crystal & case & method & remark & segregation energy relative to the equivalent site in bulk CuAl₂ (negative if bound), most stable site [eV] \\
\hline
Cu substituting for Al at the (211) twin boundary in θ-CuAl2 & 1.36 solute atoms per nm² & DFT-PBEsol & not checked against measurements; may include another fault beside the boundary & -0.46 \\